First-principles data

evGW0@r²SCAN gives ZnIn$_{2}$GeO$_{6}$ (R3, No. 146) (under uniaxial strain of -2.4% in the [0001] direction) a calculated minimum direct band gap of 3.743 eV.
DFT-r2SCAN gives In2Si2O7 (C2/m) (-0.8% uniaxial strain along [001]) a calculated minimum direct band gap of 3.598 eV.